Computed values

Ti3MoSi2 (space group No. 164) | MS-PBEl (remark: doubtful: it includes the strain energy of another functional's geometry) | E_f -0.5 eV per atom
Sc2MnCdC (space group No. 123) | PET-OMat-S (machine-learned potential) (remark: not the ground state) | E_f -0.4 eV per atom
V2MoTiN4 (space group P-6m2) | HSE06 | E_f -1.0 eV per atom
MnZnCr3AlSe8 (space group R3m) | vdW-DF2 (remark: doubtful: it includes the strain energy of another functional's geometry) | E_f -0.6 eV per atom